Calculated properties

HSE06-D3(BJ)//r2SCAN+rVV10 gives the etch step (*Ge)(*GeF)2GeF + HCl(g) → (*Ge)(*GeF)GeClF + *GeHF (HCl breaking the Ge-Ge chain bond) on F-Ge(110) surface with each top Ge atom singly terminated (supercell cross-section 1.36 nm²) (remark: r2SCAN+rVV10 missed its lab check on barriers) a ΔE‡ relative to the adsorbed reactants of 1.97 eV, a transition-state energy relative to the separated reactants of 1.69 eV, a reverse barrier height of 1.12 eV and an overall activation energy (maximum energy increase from any state to any subsequent state) of 1.97 eV. HSE predicts that a pair made of Ca at the Ga position and Li at the Ga position (Ca_Ga–Li_Ga) in beta-Ga2O3 (C2/m) (charge 0, spin 1/2, on the Ga site with 4 O at a mean 1.84 Å and the Ga site with 6 O at a mean 2.00 Å, about C1 symmetry, nucleus: Li with 4 O at 1.77 to 2.29 Å, part of the defect, 2.47 Å from the atom with the most spin) has a ⁷Li principal hyperfine coupling constant of smallest magnitude of 3.12 MHz, a ⁷Li A-tensor eigenvalue with the second-largest absolute value of -3.48 MHz and a ⁷Li principal hyperfine coupling constant of largest magnitude of -3.72 MHz. RPBE on r2SCAN geometries gives Al vacancy hopping in Al3Nb (I4/mmm) (self-diffusion, element-rich limits from the pure elements or the onset of spontaneous vacancy formation, other compounds neglected) (remark: the same calculation in r2SCAN missed its lab check; diffusion in real samples may be far faster) an activation energy for diffusion including vacancy formation in the niobium-rich limit of 2.38 eV and an activation energy for diffusion including vacancy formation in the aluminum-rich limit of 2.94 eV. r²SCAN predicts that In on Si's site next to Pt on Si's site in diamond cubic Si (Fd-3m) (in its lowest form at each charge) has a defect relaxation volume for q = 0 of 10.3 Å3, a minimum dE_f/dε over defect orientations for biaxial tensile strain in the (001) plane, charge state 0 of -118 meV/%, a (dE_f/dε_∥)_max over orientations, (001) biaxial strain, tension positive, q = 0 of -59 meV/%, a rate of change of the formation energy with uniaxial-stress tensile strain along [110], q = 0, lowest value over orientations of -108 meV/% and a strain derivative of the defect formation energy for uniaxial stress along [110] (tensile strain positive), charge state 0, maximum over defect orientations of -2 meV/%. r2SCAN molecular dynamics gives one impact of a neutral 25 eV He atom on bare W(100) slab (perpendicular impact on a slab at 0 K, lateral offsets of 1.16 and 1.63 Å from two uppermost W atoms, depth positive below the highest host atom and negative above) (remark: one trajectory, not a mean) a kinetic energy of the substrate at t = 400 fs of 6.63 eV. r2SCAN+rVV10 predicts that one Kr atom in Sc2O3 in non-crystalline form (static geometry at the minimum-energy site of one simulation cell, centre 0.6 Å from the closest atom of the guest-free glass, closest contact Kr···Sc = 2.86 Å) (remark: a learned potential made the glass; bonds of the glass change) has a highest harmonic eigenfrequency of the guest with the glass immobilised of 140 1/cm, a guest harm. vib. freq. (2nd highest, glass fixed) of 100 1/cm and an ω_harm of the guest (3rd highest mode, fixed host) of 90 1/cm. GGA-PBEsol gives W_2 adsorbed on pristine rutile TiO2(110) (lowest-energy structure found, unreacted with the surface) (remark: the same calculation in r2SCAN+rVV10 missed its lab check; rests on an intact structure that is metastable against reacting with the surface; depends on the slab's thickness) an average adatom–adatom binding energy per atom of the cluster, isolated-adatom reference (positive = attractive) of 0.97 eV, an energy required to detach a single atom from the cluster onto the bare surface as an isolated adatom of 1.93 eV, a formation energy per metal atom (reference: bulk metal) of 3.54 eV and an average energy per atom needed to remove all atoms of the cluster from the surface to vacuum as free atoms of 5.60 eV. HSE06 on r2SCAN geometries predicts that an O atom (bonded to 3 In and 1 Ga at 1.89 to 2.49 Å) in amorphous indium gallium oxide with an atomic In:Ga ratio of 1:1 (quenched structure 7, no defects) (remark: such values missed their lab check; a learned potential made the glass) has a ¹⁷O quadrupole coupling constant (C_Q) of -2.27 MHz. HSE predicts that V_Ga near the Al2O3/In0.5Ga0.5As(110) interface (9.1 Å toward the In0.5Ga0.5As interior from interface 2, at the lower (110) face of In0.5Ga0.5As against Al2O3, 4 As neighbour shell) (remark: one site in one model; a metastable level; this method missed its lab check) has a (-2/-3) charge transition level above the VBM of amorphous Al2O3 of 3.75 eV and a trap depth below the conduction band of amorphous Al2O3, -2/-3 transition of 1.69 eV. HSE06 on r2SCAN geometries predicts that an In atom (bonded to 5 O; 3.68 Å from the defect) at an O vacancy (charge +2; the missing O was bonded to 2 In, 1 Ga and 1 Zn; nearest metals In at 2.3 Å, In at 2.6 Å, Zn at 2.7 Å, Ga at 2.7 Å and In at 3.4 Å) in a-InGaZnO (In:Ga:Zn = 2:3:1) (remark: such values missed their lab check, which had only other elements; a learned potential made the glass) has a C_Q (e²qQ/h) of ¹¹⁵In of 107 MHz. PBE0-D3(BJ) on r2SCAN+rVV10 geometries gives the reaction Si-O + HCl → Si-Cl + H-O of one molecule with one Si-O bond in a-SiO2 (normal density, bond-switching model) (attack on Si bonded to 4 O, cleaving one typical 1.62 Å bond to O that bridges 2 Si at 156°) (remark: the same calculation in r2SCAN+rVV10 missed its lab check on reaction energies; the glass is a bond-switching model; the attacked bond doesn't fully break) a product-state energy with the free molecule plus empty glass as the zero of energy (negative = more stable) of 1.21 eV. r²SCAN gives a Ga atom (bonded to 4 O; 3.91 Å from the defect) at an O vacancy (charge 0; the missing O was bonded to 3 Ga; nearest metals Ga at 1.6 Å, Ga at 1.7 Å, Ga at 2.1 Å, Zn at 2.8 Å and Ga at 3.0 Å) in amorphous gallium zinc oxide with an atomic Ga:Zn ratio of 5:1 (remark: such values missed their lab check; a learned potential made the glass) a ⁷¹Ga quadrupole coupling C_Q (eQV_zz/h) of 14.5 MHz and an EFG asymmetry parameter η of 0.55.